{"compound": "NiCo2Cu2Al", "space_group": "No. 44", "method": "DFT (r2SCAN)", "atomic volume [Å^3/atom]": 11.6}
{"compound": "Al4As3Sb", "space_group": "R3m", "system": "+2% uniaxial strain along [0001]", "method": "GFN1-xTB (tight binding)", "atomic volume [Å^3/atom]": 22.8}
{"compound": "Pd3Cu7", "space_group": "No. 12", "system": "+2.4% [001] uniaxial strain", "method": "DFT (r2SCAN)", "atomic volume [Å^3/atom]": 12.7}
{"compound": "ZrTiSSe3", "space_group": "No. 6", "system": "+0.5% [001] uniaxial strain", "method": "r2SCAN+rVV10", "atomic volume [Å^3/atom]": 23.3}